Simulation summary

[r²SCAN] rhombohedral Hf2V3Os (space group R-3m): density = 12.00 g/cm³, energy above competing phases = -68 meV/atom, cohesive energy = 6.20 eV/atom, states at Fermi level = 0.76 per eV per atom
[r²SCAN] rhombohedral Rb2BaW2O8 (space group R-3m): density = 5.59 g/cm³, cohesive energy = 5.85 eV/atom
[r²SCAN] rhombohedral TbZrP2 (space group R-3m): density = 6.32 g/cm³, energy above competing phases = 13 meV/atom, states at Fermi level = 0.39 per eV per atom
[r²SCAN] hexagonal CuGa (space group P6/mmm): density = 7.36 g/cm³, energy above competing phases = 17 meV/atom, cohesive energy = 3.45 eV/atom, states at Fermi level = 0.29 per eV per atom